Calculated properties

With r2SCAN meta-GGA, we obtain for intermetallic Mg2HfIr3 (No. 65) a formation energy of -0.74 eV per atom.

With r2SCAN meta-GGA, we obtain for CaScP (calcium scandium phosphide) (No. 139) a states at the Fermi level per eV per atom of its element (Ca 3d) of 0.46, a states at the Fermi level per eV per atom of its element (Sc 3d) of 0.82 and a states at the Fermi level per eV per atom of its element (P 3p) of 0.044.

With r²SCAN shifted to the HSE06 gap + SOC, we obtain for Na2PbHfTe4 (sodium lead hafnium telluride) (No. 10) a refractive index at 589 nm (nearly perpendicular to the ab plane) of 3.30, a refractive index at 589 nm (along b) of 3.90 and a refractive index at 589 nm (at 5° from a) of 5.54.

With HSE06 hybrid DFT, we obtain for RbPb2P5O15 (No. 7) a theoretical band gap of 5.78 eV.

Calculations on intermetallic ZrAg9 (No. 12) with r2SCAN meta-GGA yield a mean Bader basin volume (Zr) of 14.6 Å³ and a mean Bader basin volume (Ag) of 18.0 Å³.

With r2SCAN meta-GGA, we obtain for intermetallic Co2Pd5Pt4 (No. 10) an electrons per atom (filled shells, Co 3d) of 7.5, a band centre from the Fermi level (filled shells, Co 3d) of -3.19 eV, an electrons per atom (filled shells, Pd 4d) of 9.3, a band centre from the Fermi level (filled shells, Pd 4d) of -2.64 eV, an electrons per atom (filled shells, Pt 5d) of 9.0 and a band centre from the Fermi level (filled shells, Pt 5d) of -3.36 eV.

With r2SCAN meta-GGA, we obtain for ScFeSi (I4/mmm) a field gradient Vzz (Sc) of -1.03 ×10²¹ V/m², a field gradient's asymmetry (Sc) of 0.00, a quadrupole coupling size (Sc) of 5.50 MHz, a highest NQR line (Sc) of 1.18 MHz, a field gradient Vzz (Fe) of 0.19 ×10²¹ V/m² and a field gradient's asymmetry (Fe) of 0.77.

With r2SCAN meta-GGA, we obtain for NbFeB3 (Cmcm) a shear modulus of 207 GPa, a Young's modulus of 488 GPa, a Poisson ratio of 0.18, a density of 6.82 g/cm³, a hydrostatic bulk modulus of 254 GPa and a universal anisotropy index of 0.09.